DFT results

Compound	System	Method	Remark	Arrhenius activation energy of the surface reaction starting from the adsorbed state at 250 °C [eV]	log10 of the rate constant from the adsorbed state in s⁻¹ at 250 °C	log k_b (base 10, backward reaction, s⁻¹) at 250 °C	Base-10 logarithm of the reactive sticking coefficient, 250 °C
dried amorphous SiO2, with strained, exposed Si and 1.4 free OH per nm²	reaction Mo(PhEt)2 → Mo(PhEt)* + PhEt (with further changes of bonds; Mo(PhEt)2 = bis(ethylbenzene)molybdenum), 1.45 nm² cell, gas at 10 Pa	transition-state theory on optB88-vdW//r2SCAN+rVV10	r2SCAN+rVV10 missed its lab check on sticking probabilities; a lower path may exist; a spin crossing wasn't calculated; one patch of a glass that a learned potential made; other bonds change too; the path was followed in a higher electronic state; the saddle may be that of another motion; the slab has a lower form	1.05	3.8	3.7	-3.7